Simulation summary

A Ga(In) center in Y3Co3In (space group #63) (substitution level 1/6) was studied in PBEsol, where its density of states within about 0.4 eV of the Fermi level equals 0.938 states/eV per atom, its spin polarisation near the Fermi level equals -8.10 %, its net spin moment of the cell equals 4.874 μB and its largest spin moment on one atom equals 0.501 μB.

the (11-20) Nb3MoAl2C2 surface (space group #156) (4.6 Å thick layer) was studied in r2SCAN, where its surface energy equals 2.61 J/m².

A Ru(Ir) center in V6IrNi (space group #200) (substitution level 1/4) was studied in PBEsol, where its substitution energy equals 0.88 eV.

Within mBEEF, a Pb(Al) center in Co2Al2Si (space group #164) (substitution level 1/12) is found to have a density of states within about 0.4 eV of the Fermi level of 0.564 states/eV per atom.

The (100) surface of Mg3PdCu (space group Cmcm) (8.9 Å film) was studied in MS-PBEl (remark: doubtful: it includes the strain energy of another functional's geometry), where its surface energy equals 1.03 J/m².

Within MACE-MPA-0 (machine-learned potential), HfZrAg (space group #107) is found to have an elastic constant C44 of 64.93 GPa, a Poisson's ratio (Hill average) of 0.329, a longitudinal speed of sound in a polycrystal of 4.015 km/s, a transverse speed of sound in a polycrystal of 2.025 km/s and an elastic Debye temperature of 244.8 K.

Within r2SCAN, Hf4Zr2CN5 (space group #12) is found to have a density of states within about 0.4 eV of the Fermi level of 0.278 states/eV per atom.

Within optB88-vdW, the (001) ordered Si0.5Ge0.5 surface (space group #12) (H-passivated thin film, t = 20.1 Å) (remark: doubtful: the cell's symmetry or starting geometry may have kept it from a lower structure) is found to have a calculated band gap of 0.96 eV. In experiments on Si0.5Ge0.5 (alloy, amorphous), the optical gap is 1.45 eV (film, hydrogenated a-Si,Ge:H, about 50 at.% Ge, glow discharge, Tauc plot).

BaSrTiRuO6 (space group #216) was studied in r2SCAN, where its density equals 6.291 g/cm³, its mean distance to the nearest neighbour equals 2.136 Å, its lattice constant a equals 7.916 Å, its mean distance from Sr to its 12 nearest neighbours equals 2.799 Å and its mean distance from Ba to its 12 nearest neighbours equals 2.799 Å.

Within HSEsol, the (100) Rb2CaCl2I2 surface (space group #139) (13.3 Å thick layer) is found to have a calculated band gap of 4.63 eV.

Within PBEsol, SrPtZn (space group P-6m2) is found to have an elastic constant C13 of 41.50 GPa, an elastic constant C33 of 67.09 GPa, an elastic constant C44 of 27.37 GPa, a Poisson's ratio (Hill average) of 0.337, a longitudinal speed of sound in a polycrystal of 3.413 km/s and a transverse speed of sound in a polycrystal of 1.694 km/s.

Within r2SCAN+D3(BJ)-ATM, a V(N) (q = 0) center (site 2 of 3) in In4N3As (space group #156) (32-atom host supercell, chemical potentials taken from the elemental phases) is found to have a defect formation energy of 1.83 eV.

Within PBEsol, Zr6In4AlGa (space group #139) is found to have a longitudinal speed of sound in a polycrystal of 4.802 km/s, a transverse speed of sound in a polycrystal of 2.590 km/s and an elastic Debye temperature of 315.4 K.

Within AM05, La3SnSb2 (space group #71) is found to have a volume of 33.7 Å³ per atom.

Within HISS, the (100) Ca2Ag surface (space group #139) (9.2 Å thick layer) (remark: doubtful: it includes the strain energy of another functional's geometry) is found to have a surface energy of 0.67 J/m².

Within r2SCAN+D3(BJ), a 2D sheet of Ca2SCl2 (space group #166) (number of layers: 3) is found to have an electron affinity of 3.23 eV.